Computed values

Calculations on CrV3Se6 [P-1] (at 600 K) with r²SCAN yield an upper cut-off frequency enclosing 50% of the integrated spectral thermal conductivity κ(ω) of 49 cm-1 and an upper cut-off frequency enclosing 90% of the integrated spectral thermal conductivity κ(ω) of 138 cm-1. With r2SCAN+rVV10, we obtain for Rb6AuI3Br2 [C2/m] an average self-force constant of Rb of 27 N/m, an average self-force constant of Au of 21 N/m, an average self-force constant of I of 28 N/m and an average self-force constant of Br of 26 N/m. With r2SCAN+rVV10, we obtain for PdSe6Br2 [P-1] (for T = 600 K) an upper cut-off frequency enclosing 50% of the integrated spectral thermal conductivity κ(ω) of 29 cm-1 and an upper cut-off frequency enclosing 90% of the integrated spectral thermal conductivity κ(ω) of 93 cm-1. Calculations on holes in NbOF3 [Cmcm] with r2SCAN with spin–orbit coupling yield a 900 K Seebeck coefficient when doped to 1e+18 carriers per cubic centimeter of 768 μV/K, a 900 K Seebeck coefficient when doped to 1e+19 carriers per cubic centimeter of 570 μV/K, a 900 K Seebeck coefficient when doped to 1e+20 carriers per cubic centimeter of 372 μV/K and a 900 K Seebeck coefficient when doped to 1e+21 carriers per cubic centimeter of 175 μV/K. Calculations on Na2Al(OH)4Cl [P4/nmm] with r²SCAN yield a minimum oxygen–hydrogen bond distance d_min of 0.97 Å, a minimum aluminum–oxygen bond distance d_min of 1.77 Å, a minimum hydrogen–chlorine bond distance d_min of 2.32 Å and a minimum sodium–oxygen bond distance d_min of 2.40 Å. With HSE06 with spin–orbit coupling, we obtain for electron carriers in Al2SiTe [I-42d] a 300 K Seebeck coefficient when doped to 1e+18 carriers per cubic centimeter of -483 μV/K, a 300 K Seebeck coefficient when doped to 1e+19 carriers per cubic centimeter of -288 μV/K, a 300 K Seebeck coefficient when doped to 1e+20 carriers per cubic centimeter of -119 μV/K and a 300 K Seebeck coefficient when doped to 1e+21 carriers per cubic centimeter of -33 μV/K. Calculations on YInS2 [R3m] with r2SCAN+rVV10 and r2SCAN yield a phonon frequency ω of the mode with the highest Raman intensity of 69 cm-1, a strongest Raman peak area as % of total spectral area of 42, a scattering efficiency of the strongest Raman line of 1300 ×10⁻⁹ per cm per sr, a Raman scattering efficiency integrated over the whole spectrum of 3100 ×10⁻⁹ per cm per sr and an average electronic permittivity εel of 7.98. Calculations on Sr2CuHfS5 [Cmc21] with r²SCAN yield an E_form of -1.73 eV per atom.